Computed values

With HSE06, we obtain for O-vacancy defect in a-In-Ga-Zn-O of metal composition In:Ga:Zn = 1:2:1 (atomic) (Δμ = 0 relative to ½O2, EF = CBM, sample 3 with 171 atoms) (remark: a learned potential made the glass; not checked against measurements; the highest saddle's energy is only estimated; corrected for the glass's own relaxation) a formation plus migration energy for long-range diffusion, from the lowest-energy site, charge state +2 of 4.10 eV.